Calculations on substitutional Cr on the W site (site 3 of 4) in W$_4$SeTe$_7$ in Pm (25% Cr-doped) with rVV10 (remark: doubtful) yield a unit-cell edge length a of 6.157 angstrom, a b lattice parameter of 3.550 angstrom, a lattice constant c of 14.05 angstrom, a mean distance between the dopant and its 6 nearest neighbours of 2.655 angstrom and a volumetric strain based on volume per atom of -1.558 %. Calculations on substitutional Au on the Ni site (site 2 of 2) in Ni$_2$Si (dinickel silicide) in Pnma (6.25% Au-doped) with DFT (PBEsol) yield a unit-cell edge length a of 4.967 angstrom, a b lattice parameter of 3.744 angstrom, a lattice constant c of 7.081 angstrom, a mean distance between the dopant and its 13 nearest neighbours of 2.629 angstrom and a volumetric strain based on volume per atom of 3.345 %. Calculations on Tl$_4$C$_2$TeSe in R3m with DFT (PBEsol) yield a unit-cell edge length a of 4.036 angstrom, a lattice constant c of 86.25 angstrom, a mass per unit volume of 8.582 g/cm^3, a mean nearest-neighbour (NN) spacing of 2.410 angstrom and a mean separation ⟨d⟩ between selenium and its 4 closest neighbors of 2.783 angstrom. With DFT (PBE), we obtain for CuLi$_2$Ge in F$\bar{4}$3m a unit-cell edge length a of 5.963 angstrom, a mass per unit volume of 4.702 g/cm^3, a mean nearest-neighbour (NN) spacing of 2.582 angstrom and a shortest interatomic distance of 2.582 angstrom. With DFT (PBEsol), we obtain for GeSi$_3$C in P1 a unit-cell edge length a of 3.546 angstrom, a b lattice parameter of 5.097 angstrom and a lattice constant c of 9.454 angstrom. With DFT (PBEsol), we obtain for substitutional Mg on the Al site in diaspore (HAlO$_2$) in Pnma (25% Mg-doped) a unit-cell edge length a of 9.639 angstrom, a b lattice parameter of 2.878 angstrom, a lattice constant c of 4.406 angstrom, a mean distance between the dopant and its 6 nearest neighbours of 2.053 angstrom and a volumetric strain based on volume per atom of 4.609 %. With DFT (r2SCAN), we obtain for substitutional Ge on the P site in marcasite-type ruthenium diphosphide in Pnnm (25% Ge-doped) a unit-cell edge length a of 5.263 angstrom, a b lattice parameter of 5.963 angstrom, a lattice constant c of 2.911 angstrom, a mean distance between the dopant and its 4 nearest neighbours of 2.466 angstrom and a volumetric strain based on volume per atom of 4.572 %. With DFT (r2SCAN), we obtain for substitutional Cl on the S site in antifluorite dipotassium sulfide (1-in-8 replacement) a unit-cell edge length a of 7.481 angstrom, a mean distance between the dopant and its 8 nearest neighbours of 3.375 angstrom and a volumetric strain based on volume per atom of 2.952 %. Calculations on substitutional P on the As site in CuZrSiAs in P4/nmm (1-in-8 replacement) with DFT (r2SCAN) yield a unit-cell edge length a of 3.643 angstrom, a lattice constant c of 9.683 angstrom, a mean distance between the dopant and its 8 nearest neighbours of 2.576 angstrom and a volumetric strain based on volume per atom of -0.740 %. Calculations on elemental silicon-II with DFT (PBEsol) yield a unit-cell edge length a of 4.764 angstrom and a lattice constant c of 2.646 angstrom. With DFT (PBEsol), we obtain for substitutional Sb on the Si site in MnP-type palladium monosilicide (1-in-16 replacement) a unit-cell edge length a of 5.623 angstrom, a b lattice parameter of 3.455 angstrom, a lattice constant c of 6.122 angstrom, a mean distance between the dopant and its 8 nearest neighbours of 2.706 angstrom and a volumetric strain based on volume per atom of 2.350 %. Calculations on substitutional Ga on the Si site (site 1 of 2) in ZnMgSi$_2$As$_4$ in I$\bar{4}$ (12.5% Ga-doped) with DFT (r2SCAN) yield a unit-cell edge length a of 5.712 angstrom, a lattice constant c of 11.08 angstrom, a mean distance between the dopant and its 4 nearest neighbours of 2.441 angstrom and a volumetric strain based on volume per atom of 0.675 %. With DFT (LDA), we obtain for ZnCd$_3$Te$_2$Se$_2$ in Cmm2 a unit-cell edge length a of 8.628 angstrom, a b lattice parameter of 8.691 angstrom and a lattice constant c of 6.098 angstrom. Calculations on substitutional Se on the As site in GaIn$_2$AsSb$_2$ in Pmn2$_1$ (1-in-4 replacement) with DFT (PBEsol) yield a unit-cell edge length a of 4.418 angstrom, a b lattice parameter of 13.39 angstrom, a lattice constant c of 6.250 angstrom, a mean distance between the dopant and its 4 nearest neighbours of 2.725 angstrom and a volumetric strain based on volume per atom of 1.570 %. With DFT (r2SCAN), we obtain for B substituting for C (site 2 of 3) in SiGe5C6 in P31m (1 in 18) a unit-cell edge length a of 5.550 angstrom, a lattice constant c of 5.291 angstrom, a mean distance between the dopant and its 4 nearest neighbours of 1.997 angstrom and a volumetric strain based on volume per atom of 0.988 %. Calculations on CoFe$_5$ in Cmmm with DFT (PBEsol) yield a unit-cell edge length a of 2.791 angstrom, a b lattice parameter of 11.90 angstrom, a lattice constant c of 3.958 angstrom, a mass per unit volume of 8.544 g/cm^3, a mean nearest-neighbour (NN) spacing of 2.419 angstrom and a shortest interatomic distance of 2.418 angstrom. With DFT (PBE), we obtain for a (100) thin film of TiO$_2$ (titanium(IV) oxide) (~14 Å thick) a unit-cell edge length a of 2.968 angstrom, a b lattice parameter of 4.647 angstrom, a mean nearest-neighbour (NN) spacing of 1.873 angstrom and a distance between the outermost atomic planes of 13.57 angstrom. Calculations on Cs2PbO3 in Cmcm with DFT (PBEsol) yield a unit-cell edge length a of 11.27 angstrom, a b lattice parameter of 7.758 angstrom and a lattice constant c of 6.075 angstrom. With DFT (PBEsol), we obtain for substitutional S on the Cl site in KCl (muriate of potash) in Immm (1-in-16 doping, with -1% equibiaxial strain parallel to (110)) a unit-cell edge length a of 4.371 angstrom, a b lattice parameter of 4.481 angstrom, a lattice constant c of 6.181 angstrom, a mean distance between the dopant and its 6 nearest neighbours of 3.160 angstrom and a volumetric strain based on volume per atom of 0.695 %. Calculations on substitutional Mg on the Sc site in GaSc$_2$N$_3$ in Cmc2$_1$ (1-in-12 replacement) with DFT (r2SCAN) yield a unit-cell edge length a of 10.71 angstrom, a b lattice parameter of 6.179 angstrom, a lattice constant c of 4.567 angstrom, a mean distance between the dopant and its 5 nearest neighbours of 2.210 angstrom and a volumetric strain based on volume per atom of -0.426 %. Calculations on substitutional Co on the Cr site in rhombohedral chromic chloride (1-in-8 replacement) with rVV10 yield a unit-cell edge length a of 5.962 angstrom, a lattice constant c of 17.13 angstrom, a mean distance between the dopant and its 6 nearest neighbours of 2.286 angstrom and a volumetric strain based on volume per atom of -0.976 %. Calculations on FeCr$_3$O$_6$ in R3 with DFT (PBE) yield a unit-cell edge length a of 4.964 angstrom and a lattice constant c of 13.86 angstrom. Calculations on substitutional Zn on the Li site in CaLiP in P31m (1-in-9 replacement) with DFT (r2SCAN) yield a unit-cell edge length a of 6.978 angstrom, a lattice constant c of 4.137 angstrom, a mean distance between the dopant and its 12 nearest neighbours of 2.992 angstrom and a volumetric strain based on volume per atom of -0.219 %. With DFT (PBEsol), we obtain for InCuAg$_2$ in I$\bar{4}$m2 a unit-cell edge length a of 4.048 angstrom, a lattice constant c of 8.008 angstrom, a mass per unit volume of 9.975 g/cm^3, a mean nearest-neighbour (NN) spacing of 2.847 angstrom and a shortest interatomic distance of 2.847 angstrom. With rVV10, we obtain for MoTiS$_2$Se$_2$ in P3m1 a unit-cell edge length a of 3.363 angstrom and a lattice constant c of 12.58 angstrom. With DFT (PBE), we obtain for substitutional Zn on the In site in InSb (indium monoantimonide) in P3m1 (1-in-18 replacement) a unit-cell edge length a of 4.657 angstrom, a lattice constant c of 7.680 angstrom, a mean distance between the dopant and its 4 nearest neighbours of 2.699 angstrom and a volumetric strain based on volume per atom of -1.399 %. Calculations on substitutional Cd on the Ag site (site 2 of 3) in Ag$_2$LiBr$_3$ in P2/m (1-in-8 replacement) with DFT (PBEsol) yield a unit-cell edge length a of 5.661 angstrom, a b lattice parameter of 5.668 angstrom, a lattice constant c of 8.941 angstrom, a mean distance between the dopant and its 6 nearest neighbours of 2.889 angstrom and a volumetric strain based on volume per atom of 1.851 %. With DFT (PBEsol), we obtain for TiHfGe$_2$Si$_2$ in C2 a unit-cell edge length a of 4.990 angstrom, a b lattice parameter of 8.542 angstrom, a lattice constant c of 5.067 angstrom, a mass per unit volume of 7.553 g/cm^3, a mean nearest-neighbour (NN) spacing of 2.621 angstrom and a mean separation ⟨d⟩ between hafnium and its 10 closest neighbors of 2.777 angstrom. Calculations on substitutional I on the S site in a sheet of GeSSe (1-in-12 replacement) with DFT (PBEsol) yield a unit-cell edge length a of 3.507 angstrom, a distance between the outermost atomic planes of 3.579 angstrom, a mean distance between the dopant and its 3 nearest neighbours of 2.978 angstrom and a per-atom area change ΔA/A$_0$ of 1.402 %. Calculations on TiAl (titanium monoaluminide) in P$\bar{6}$m2 with DFT (PBEsol) yield a unit-cell edge length a of 2.846 angstrom and a lattice constant c of 4.617 angstrom. With DFT (r2SCAN), we obtain for ZnMg$_5$S$_6$ in C2/m a unit-cell edge length a of 18.99 angstrom, a b lattice parameter of 3.658 angstrom and a lattice constant c of 6.337 angstrom. With DFT (PBEsol), we obtain for GdB6 in Pm-3m a unit-cell edge length a of 4.089 angstrom. As measured, GdB6 (Pm-3m) has a = 4.112 Å (CaB6 type).